We ran r²SCAN+rVV10 with HSE06 band edges on a film of Fm-3m Ir (100) on Fm-3m CrN (100) (remark: this method failed a lab check: a barrier's change between two metals on one substrate) and found that its n-type barrier height is 0.25 eV and its p-type barrier height is 1.37 eV.